Within r2SCAN on r2SCAN+rVV10 geometries, intact adsorbed HCOOH on bare (111) slab of bixbyite-phase Y2O3 (surface coverage 0.52 nm⁻²) (remark: at best metastable, as a reacted form is lower) is found to have an adsorbate-induced vacuum level shift relative to the adsorbate-free surface of 0.18 eV.
an O vacancy near the (1-100)-oriented 4H-SiC/SiO2 interface (layer: amorphous SiO2, distance from interface 1: 2.0 Å, bonded atoms: 2 Si) was studied in hybrid DFT (HSE06) (remark: one site in one model; shallow levels aren't counted; a nearby site is lower; a lower state of another sort isn't counted), where its thermodynamically stable charge state over the entire 4H-SiC band gap equals 0.00 e.
Within DFT (r2SCAN), C on S's site next to C on S's site in 2H-WS2 (P63/mmc) (2H polytype, at the measured lattice, charge 0, D3h symmetry, local vibrational mode: the 5th highest of 5, mostly of atoms other than the defect's C and C, in a phonon gap) is found to have a mode KE fraction on one W at 2.03 Å from defect C (max. of 3 values) of 0.27, a squared amplitude of the normalized mass-weighted eigenvector on a W atom 2.03 Å from the defect C, 2nd largest of 3 such values of 0.27 and a 3rd highest kinetic energy distribution (KED) fraction among the 3 tungsten atoms 2.03 Å from the defect's carbon of 0.26.
Within LAK on r2SCAN geometries, an O atom (bonded to 2 In and 1 Ga; 3.73 Å from the defect) at an O vacancy with one H 2.8 Å away (charge -1; as H on metal; the missing O was bonded to 3 In and 1 Ga; the metals nearest to the vacant site are Ga at 1.4 Å, In at 2.0 Å, In at 2.5 Å, In at 3.6 Å and Ga at 3.9 Å) in In-Ga-Zn oxide (amorphous, 3:1:1 metal atomic ratio) (remark: such values missed their lab check; a learned potential made the glass; metals trap two of the electrons, and in HSE06 such forms are almost never as stable as charge +1) is found to have a NQCC C_Q for ¹⁷O of 4.91 MHz.
Within DFT (r2SCAN), an O atom (of a hydroxyl; neighbours Ga at 1.88 Å (which has 4 O), In at 2.12 Å (6 O); H at 0.994 Å; 0.99 Å from the defect) at interstitial H (charge +1; as a hydroxyl; nearest metals Ga at 2.5 Å, In at 2.7 Å, In at 2.7 Å, Ga at 2.8 Å and In at 3.1 Å) in amorphous In-Ga-O with In:Ga = 1:1 (remark: such values missed their lab check; a learned potential made the glass) is found to have a NQCC C_Q for ¹⁷O of 5.92 MHz and a quadrupolar asymmetry parameter η_Q of 0.76.
the pre-reactive complex of the abstraction MoO2Cl2 + GeH3 → MoO2Cl + GeH3Cl in the gas phase (spin doublet) was studied in PBE0-D3(BJ)//ωB97X-D3(BJ) (remark: not checked against measurements), where its ΔH(298 K) relative to separated reactants equals -24.0 kJ/mol.
An In atom (bonded to 5 O; 3.90 Å from the defect) at an O vacancy with one H 2.3 Å away (charge -1; as H on metal; the missing O was bonded to 1 In, 1 Ga and 1 Zn; the metals nearest to the vacant site are Ga at 1.6 Å, In at 1.8 Å, Zn at 2.6 Å, Zn at 2.9 Å and Ga at 3.4 Å) in amorphous In-Ga-Zn oxide (In:Ga:Zn = 2:1:1) was studied in LAK on r2SCAN geometries (remark: such values missed their lab check, which had only other elements; a learned potential made the glass; metals trap two of the electrons, and in HSE06 such forms are almost never as stable as charge +1), where its ¹¹⁵In NMR quadrupolar coupling parameter C_Q equals -312 MHz.
the dissociation step *CHC → *CH + *C on the Al-terminated (100) facet of NiAl was studied in rev-vdW-DF2 (remark: not checked against measurements), where its ΔE_rxn (species adsorbed separately) equals -0.74 eV.
Cl on O's site in a stack of amorphous Al2O3 between Ru(0001) electrodes (8.4 Å from the electrode's outer plane at interface 1, in the amorphous Al2O3, at a site bonded to 3 Al, 10.5×10¹³ per cm²) was studied in hybrid DFT (HSE06) (remark: one site in one model; includes another atom's leaving its site; includes a wider rearrangement of the stack; a lone defect's would differ; run without spin; not checked against measurements), where its defect formation energy, E_F set by the metal electrode, μ from the total energies of the Cl2 and O2 molecules equals 1.00 eV.
Within r2SCAN+rVV10, wurtzite Zn0.67Mg0.33O with Li on 4.17% of the cation sites and compensating vacancies on 2.08% of the O sites (stress-free, one quasi-random Zn30Mg16Li2O47 cell, lowest unconstrained path found for polarization reversal in 48 formula units) (remark: not checked against measurements; its saddle is one of uniform reversal) is found to have a ferroelectric switching energy barrier of 36.9 meV per formula unit.
Within DD-r2SCAN + one-dimensional multiphonon theory with HSE06 coupling, Ir replacing Zn (Ir_Zn) in wurtzite zinc(II) oxide (P63mc, no. 186) (M_tot = 0 μ_B at q = +3, M_tot = 1 μ_B at q = +2) (remark: from an extrapolated curve; other routes probably dominate; such values missed their lab check badly, and real capture can be far faster) is found to have an electron capture cross section by direct multiphonon emission at 300 K for the defect in charge state +3 of 2.2e-18 cm².
a hexagonal wurtzite Al0.67Sc0.33N(0001) slab between the Ti-terminated (111) surfaces of two TiN electrodes shorted together (8 cation layers, zigzag-chain ordered alloy, rock-salt TiN lattice-matched to the film, abrupt monodomain, interfacial electrode metal plane at the top interface substituted by Nb, polarization directed toward the top interface) was studied in PBEsol on r2SCAN+rVV10 geometries (remark: not checked against measurements; the electrode is strained by up to 5.6%), where its top-interface electron Schottky barrier shift with respect to the unmodified interface equals -0.12 eV.
Within DD-r2SCAN, C on O's site next to interstitial H in alpha-Al2O3 (R-3c) (net spin 0 μB at charge +3 and 1 μB at charge +2, in a metastable form at charge +2) (remark: it has rearranged away from the named sites; one charge is never the lowest (negative U); such values missed their lab check) is found to have a Franck–Condon shift d_FC in charge state +3, from the geometry of charge state +2 of 3.28 eV and a Franck–Condon shift d_FC in charge state +2, from the geometry of charge state +3 of 4.40 eV.
An O atom (bonded to 1 In and 4 Zn; 3.24 Å from the defect) at interstitial H (charge +1; as a hydroxyl; nearest metals Zn at 2.3 Å, Zn at 2.4 Å, In at 2.5 Å, In at 2.7 Å and Zn at 2.9 Å) in amorphous In-Zn-O with In:Zn = 1:5 was studied in LAK on r2SCAN geometries (remark: such values missed their lab check; a learned potential made the glass; the sign means little, as η is near 1), where its NQCC C_Q for ¹⁷O equals -2.73 MHz.
The band of the O-H stretch of weakly hydrogen-bonded OH bonded to Ru and Si (one mode per cell) at the reacting site after the step O-H* + Ru(EtCp)(dmpd) → O-Ru(dmpd)* + EtCpH (dmpd = 2,4-dimethylpentadienyl) on hydroxylated (101) face of α-cristobalite SiO2 with 4.9 OH nm⁻² present as single silanols (1.6 nm² supercell) was studied in rev-vdW-DF2 (remark: the product may have lower forms), where its mean bond length ⟨r⟩ of the stretching bonds equals 0.984 Å.
Na replacing Ga (Na_Ga) in hexagonal gallium(III) nitride (C3v-symmetric defect, net charge +1) was studied in DFT (r2SCAN) (remark: the ground state's spin is unsure), where its mean Na–N distance (defect Na to 4 N neighbours) equals 2.218 Å and its total spin magnetic moment equals 3 μ_B.
The etch step (*Si)3SiCl + H2O(g) → (*Si)3Si(OH) + HCl(g) (H2O replacing Cl) on Si(111), with one Cl on each top Si atom (1.15 nm² cell) was studied in r2SCAN+rVV10 (remark: this method missed its lab check on barriers), where its activation energy from the adsorbed state equals 1.09 eV, its energy of the transition state with respect to the infinitely separated reactants equals 0.95 eV, its reverse activation energy relative to the adsorbed products equals 1.12 eV and its ΔE_overall (maximum of later-state minus earlier-state energy, incl. desorption) equals 1.09 eV.
an isolated molybdenum adatom on the (111) surface of aluminum subjected to 3% tensile biaxial strain was studied in r2SCAN+rVV10 in VASP (remark: not checked against measurements; functionals disagree on its spin), where its minimum activation energy for surface diffusion by hopping equals 0.290 eV.
Within B3LYP-D4/C-PCM, the first transition state in the aqueous cleavage of the Si-O bond of Si(OH)F2-OSi(OH)3 (a cluster model of SiO2) by HO2⁻ (keeping its O-O bond) (3 further explicit waters, etchant at 1 mol/L, associative path; at this point: Si-O forms and H transfer) is found to have a Si–O(leaving group) distance of 1.603 Å, a magnitude of the imaginary vibrational frequency of 618 cm⁻¹, a bond-forming Si–O distance of 2.604 Å and an angle between the forming bond and the leaving-group bond of 83 deg.
WF6 on an initially clean (110) surface of GaP (associative (non-dissociative) adsorption at 0.80 nm⁻²) was studied in r2SCAN+rVV10, where its E_def,surf equals 0.29 eV, its adsorbate strain energy (distortion/interaction analysis) equals 1.55 eV, its interaction energy of adsorbate and substrate frozen in their adsorbed geometries equals -2.60 eV and its adsorption energy contribution from nonlocal vdW correlation equals -0.37 eV.
The reaction Si2H6(g) → SiH3* + SiH3* (dissociative adsorption; SiH3 goes to the In atom and SiH3 to the Sb atom) at two bonded surface atoms (bare In and bare Sb) on clean InSb(110) (1.80 nm² cell) was studied in transition-state theory on rev-vdW-DF2//r2SCAN+rVV10 (remark: r2SCAN+rVV10 missed its lab check on barriers), where its log10 of the rate in s⁻¹ per unoccupied site for gas-phase reactant at 1 Torr crossing the barrier at 300 °C equals -8.0, its log10 of the rate in s⁻¹ per unoccupied site for gas-phase reactant at 1 Torr crossing the barrier at 400 °C equals -6.4, its log10 of the rate in s⁻¹ per unoccupied site for gas-phase reactant at 1 Torr crossing the barrier at 500 °C equals -5.2, its log₁₀ of the first-order rate constant for reaction from the adsorbed state, in s⁻¹, at 300 °C equals -1.0, its log₁₀ of the first-order rate constant for reaction from the adsorbed state, in s⁻¹, at 400 °C equals 1.0 and its log₁₀ of the first-order rate constant for reaction from the adsorbed state, in s⁻¹, at 500 °C equals 2.5.
Within DFT-PBEsol, one copper adatom on a 1×1 commensurate silver overlayer two atomic layers thick on Pt(111) (remark: the added element's arrangement is assumed) is found to have a shortest adatom–Ag bond length at the global-minimum site of 2.51 Å, a height h at the preferred adsorption site, above the top atom of the clean surface of 1.90 Å, a q_Bader at the most stable adsorption site of 0.09 e, an adatom local spin magnetic moment, magnitude, by Hirshfeld analysis at the energetically most favourable site of 0.00 μ_B and a relative energy of the hcp site with respect to the fcc site of 0.011 eV.
Within HSE06 on r2SCAN geometries, an In atom (bonded to 5 O at 2.10 to 2.18 Å) in amorphous In-Zn-O with In:Zn = 1:2 (quenched structure 4, no defects) (remark: such values missed their lab check, which had only other elements; a learned potential made the glass) is found to have a ¹¹⁵In NMR quadrupolar coupling parameter C_Q of 248 MHz.
Within LAK on r2SCAN geometries, Fd-3m diamond containing 5.5×10²¹ cm⁻³ of substitutional In (3.12% of all C sites) (neutral dopants in a periodic supercell, undoped r2SCAN lattice parameters, without SOC) (remark: not checked against measurements; its carriers are neither clearly free nor bound) is found to have an energy of the lowest split conduction-band-edge level in the doped crystal relative to the undoped edge of 0.166 eV, a CB-edge spectral weight in the lowest split level of 73 %, a change in energy on doping of the second-lowest level arising from the conduction band edge splitting of 1.094 eV and a spectral weight of the second-lowest CBM-derived level of 11 %.